1. Li7AgCo8C32O32 (R3m), (0001) surface, no spin: DFT (r2SCAN) specific surface energy 0.1 J m-2
2. trigonal Mo6K2Se3S3 (P-3, no. 147): hybrid DFT (HSE06) calculated minimum direct band gap 0.41 eV
3. La3O4Cl (I-4m2), no spin: DFT (r2SCAN) ρ_calc 5.09 g cm⁻³, cohesive energy 6.63 eV per atom
4. Sr10As2S7 (P21/c): DFT (r2SCAN) ΔE_f -2.2 eV per atom